DFT results

formula	space group	case	method	result
BiSb$_3$S$_6$	-	sheet, biaxial strain ε$_∥$ = -0.8%	PW91	calculated lowest direct band-gap energy E$_{dir}$ 1.063 eV
aluminum hafnium vanadium oxide AlHf$_2$VO$_8$	I-4	-	GGA-PBE	cell parameter a 4.889 angstrom; c lattice constant 10.45 angstrom; volumetric mass density 7.482 g cm⁻³; mean NN distance 1.842 angstrom